Simulation summary

Calculations on Pd4AsN7 (R3, No. 146) with DFT (r2SCAN) yield an energy of mixing from PdN2 and PdAs2 in the Pa-3 structure of 120.7 meV/atom.